[r2SCAN] IrRhZnSi [F-43m], (110) surface, 6.3 Å film: mean distance to the nearest neighbour = 2.497 Å, distance between the film's outermost nuclei = 5.025 Å, shortest distance between two atoms = 2.465 Å
[r2SCAN] cobalt platinum telluride (Co2PtTe6) [P-31m], (10-10) face, d_slab = 11.6 Å: mean distance to the nearest neighbour = 2.495 Å, distance between the film's outermost nuclei = 10.14 Å, shortest distance between two atoms = 2.421 Å